Computed values

Formula; Symmetry; Method; Magnetic moment [μB/atom]
Ti2W5Tc; P4/mmm; r2SCAN; 0.00